| compound | symmetry | system | functional | remark | result | experiment |
|---|---|---|---|---|---|---|
| LiBiO2 | No. 25 | neutral interstitial F atom, under +4.5% of biaxial strain in the (100) plane (on the ordered crystal's own axes), 32-atom cell, from the pure elements | LDA | doubtful: it includes the strain energy of another functional's geometry | formation energy E_f -3.07 eV | - |
| Mg3ZnO4 | No. 11 | P replacing O (next to 3 Mg and 3 Zn), 1 in 16 | PBE | - | unit-cell parameter a 5.266 Å; unit cell dimension b 3.078 Å; c lattice constant 10.36 Å; mean dopant–neighbour distance over the 6 closest atoms 2.359 Å; lattice volume change on a per-atom basis 6.045 % | - |
| GaAsP2 | No. 8 | - | optB88-vdW | - | hole effective mass (harmonic mean over directions) 0.286 m_e | - |
| PbNiI4 | C2/m | - | LDA | doubtful: the gap is so narrow that the bands may be inverted | hole effective mass (harmonic mean over directions) 0.556 m_e | - |
| SnSiGe2 | No. 160 | (11-20)-oriented surface, 8.2 Å film, hydrogen-capped | optB88-vdW | doubtful: it includes the strain energy of another functional's geometry | surface energy referenced to the bulk and molecular H2 0.327 J/m² | - |
| SnSSe | C2 | - | r2SCAN | - | unit-cell parameter a 12.97 Å; unit cell dimension b 7.554 Å; c lattice constant 7.555 Å | - |
| niobium monophosphide | No. 109 | (110)-oriented surface, 7.1 Å film | PBE | - | WF 3.95 eV | - |
| ZrAs2 | Pnma | (001) surface, 13.7 Å film | PBE | doubtful | N(E) within ~0.2 eV of EF 0.096 states/eV per atom | - |
| HfTi3N4 | No. 123 | - | PBE | - | N(E) within ~0.4 eV of EF 0.404 states/eV per atom | - |
| TaMoS4 | No. 187 | Ga replacing Mo, 1 in 4 | PBE+D3(BJ) | - | energy of substitution 4.39 eV | - |
| In2Ga2AlP2As3 | No. 8 | - | r2SCAN | - | V/N 23.8 Å³/atom | - |
| CsGeBrI2 | No. 25 | Se replacing I (site 1 of 3), 25% Se | PBE+D3 | doubtful | net spin magnetisation per cell 0.026 μ_B; maximum atom-resolved spin moment 0.006 μ_B | - |
| Zn3S2Se | No. 156 | neutral S vacancy (site 2 of 4), 36-atom cell | PBEsol | - | average displacement of first-nearest-neighbor atoms away from the defect site -0.233 Å; maximum atomic displacement in the host lattice 0.570 Å | - |
| NaSb | No. 14 | (001)-oriented surface, 16.7 Å film | HSE06@PBE | - | E_vac − E_CBM 2.61 eV | - |
| KHg2 | No. 74 | (110)-oriented surface, 6.5 Å film | PBEsol | - | surface energy σ 0.33 J/m² | - |
| Pb2TiSnO6 | Fm-3m | - | PBE+U | - | elastic constant C11 266.1 GPa; elastic constant C12 104.2 GPa; elastic constant C44 -8.41 GPa; maximum zone-centre vibrational frequency of the computational cell 767.2 cm^-1 | - |
| NbWMo | No. 42 | - | PBE | - | N(E) within ~0.2 eV of EF 0.505 states/eV per atom; Fermi-surface average of vF 7.559 10⁵ m/s | - |
| CrMnAs2 | No. 26 | (010)-oriented surface, 18.2 Å film | PBEsol | - | total magnetic moment per atom 0.87 μB per atom | - |
| HfZrTi2Si4 | No. 2 | - | r2SCAN+D3(BJ)-ATM | - | N(E) within ~0.4 eV of EF 0.335 states/eV per atom | - |
| Al2In4As5P | P1 | - | PET-OMat-S (machine-learned potential) | - | polycrystalline longitudinal sound velocity 4.508 km s⁻¹; transverse wave speed cT in a polycrystalline solid 2.538 km s⁻¹; ΘD (elastic) 280.7 K | - |
| AlGaMgO4 | No. 160 | Si replacing Al, 1 in 4 | r2SCAN+rVV10 | doubtful: it includes the strain energy of another functional's geometry | energy of substitution 4.10 eV | - |
| rutile germanium(IV) oxide | No. 136 | (100)-oriented surface, 4.4 Å film | LDA | - | E_vac − E_CBM 6.25 eV | - |
| In7Mo | Im-3m | - | PBE | not the ground state | N(E) within ~0.4 eV of EF 0.586 states/eV per atom; spin polarization near EF -9.92 %; VRH shear modulus G 9.49 GPa; Hill-averaged Young's modulus 26.69 GPa; elastic constant C11 51.30 GPa; elastic constant C12 45.89 GPa | - |
| BiSbTe3 | No. 8 | two-dimensional structure, 2 layers | HSE06@PBE | - | valence band maximum below the vacuum level 4.85 eV | - |
| Ge3Si3N8 | No. 5 | In replacing Ge (site 2 of 2), 1 in 6 | LDA | - | energy of substitution 2.75 eV | - |
| TiSiC2 | No. 156 | Fe replacing Si (site 4 of 4), 1 in 12 | PET-OMat-S (machine-learned potential) | - | energy of substitution 2.29 eV | - |
| MgZnAl4O8 | No. 216 | - | MACE-MPA-0 (machine-learned potential) | - | E_form -2.96 eV/atom | - |
| wurtzite ZnS | P63mc | (10-10) surface, 16.4 Å film | HSE06@PBE | - | calculated band gap Eg 3.48 eV | bulk ZnS (2H, P63mc): band gap 3.91 eV (2 K, gap at Gamma) |
| Mo2C | Pbcn | (010) surface, 12.1 Å film | BLYP | - | N(E) within ~0.2 eV of EF 0.649 states/eV per atom | - |
| Mo4S3Se5 | No. 156 | neutral native S interstitial, 36-atom cell, from the pure elements | r2SCAN | doubtful: it includes the strain energy of another functional's geometry | formation energy E_f 1.78 eV | - |
| NiAs-type molybdenum mononitride | No. 194 | (10-10)-oriented surface, 7.5 Å film | LDA | - | N(E) within ~0.4 eV of EF 0.832 states/eV per atom | - |
| zincblende SiGe | - | neutral Si-on-Ge antisite defect, 54-atom cell | B3LYP | - | calculated maximum gap around the Fermi energy 1.850 eV; calculated energy separation between the highest filled and lowest empty states 1.850 eV | Si0.5Ge0.5 (alloy, amorphous): optical gap 1.43 eV (film, hydrogenated a-Si,Ge:H, about 50 at.% Ge, magnetron sputtered, Tauc plot) |